First-principles data

IrAc$_{3}$ in C2/m
functional: r2SCAN
average volume per atom: 41.9 Å^3/atom

LaB$_{2}$C$_{4}$ in Pmma
functional: r2SCAN
magnetic moment: 0.00 μB/atom